## Ga₂O₃ in the amorphous phase, O atom (bonded to 3 Ga; 2.67 Å from the defect) at an O vacancy holding one H (charge +1; as H on metal; the missing O was bonded to 3 Ga; nearest metals Ga at 1.7 Å, Ga at 2.1 Å, Ga at 2.3 Å, Ga at 3.3 Å and Ga at 3.3 Å)
LAK on r2SCAN geometries results
remark: such values missed their lab check; a learned potential made the glass
¹⁷O quadrupole coupling C_Q (eQV_zz/h): 6.21 MHz

## H₃PO₄-mediated hydrolytic Ge–Ge scission of Ge(OH)₃-GeH₃, a cluster model for germanium, in water, with 3 extra explicit water molecules and 1 M etchant, via an associative route
r2SCAN-D4/SMD//B3LYP-D4 results
remark: this method missed its lab check
Gibbs free energy of association of the separated reactants into the reactant complex at 25 °C: 15.5 kJ mol⁻¹
free-energy difference at 25 °C (first intermediate, an adduct, minus separated reactants): 43.9 kJ mol⁻¹
G(TS2) − G(separated reactants) for the Ge–O bond-forming and H-transfer step at 25 °C: 87.7 kJ mol⁻¹
ΔG(IM2) relative to isolated reactants (adduct, T = 25 °C): 85.7 kJ mol⁻¹
Gibbs free energy of TS3 (Ge-O bond cleavage) relative to the separated reactants at 25 °C: 109.5 kJ mol⁻¹
Gibbs free energy change for forming the third intermediate (adduct) from the isolated reactants at 25 °C: 51.3 kJ mol⁻¹